Calculated properties

CuPd₇ in Fm-3m by r2SCAN meta-GGA (remark: the magnetic order is undecided) -> largest atomic magnetic moment 0.28 μ_B, magnetic polarization J 0.18 T, magnitude of the spin polarization at the Fermi level 26 %, ferromagnetic stabilization energy relative to the lowest competing magnetic order 4 meV per magnetic atom
AgO₄Ru in I4₁/a by r2SCAN meta-GGA -> largest atomic magnetic moment 0.26 μ_B, magnetic polarization J 0.00 T, magnitude of the spin polarization at the Fermi level 0.00 %, ferromagnetic stabilization energy relative to the lowest competing magnetic order -6 meV per magnetic atom
Ac₄LaPt₄ in C2/m by r2SCAN meta-GGA (remark: the magnetic order is undecided) -> largest atomic magnetic moment 0.01 μ_B, magnetic polarization J 0.01 T, magnitude of the spin polarization at the Fermi level 5 %
3R-NbS₂ by r2SCAN+rVV10 -> largest atomic magnetic moment 0.43 μ_B, magnetic polarization J 0.00 T, ferromagnetic stabilization energy relative to the lowest competing magnetic order -9 meV per magnetic atom
Ga₄Th₃ in Immm by r2SCAN meta-GGA (remark: the magnetic order is undecided) -> largest atomic magnetic moment 0.16 μ_B, magnetic polarization J 0.07 T, magnitude of the spin polarization at the Fermi level 20 %, ferromagnetic stabilization energy relative to the lowest competing magnetic order 5 meV per magnetic atom
KO₇V₃ in Pmmn by r2SCAN meta-GGA (remark: the magnetic order is undecided) -> largest atomic magnetic moment 0.62 μ_B, magnetic polarization J 0.15 T, ferromagnetic stabilization energy relative to the lowest competing magnetic order -1 meV per magnetic atom
Th4C3 in R-3m by r2SCAN+rVV10 -> largest atomic magnetic moment 0.04 μ_B, magnitude of the spin polarization at the Fermi level 17 %
AlBa₃O₅ in I4/mcm by r2SCAN meta-GGA -> largest atomic magnetic moment 0.43 μ_B, magnetic polarization J 0.08 T, magnitude of the spin polarization at the Fermi level 100 %, ferromagnetic stabilization energy relative to the lowest competing magnetic order 16 meV per magnetic atom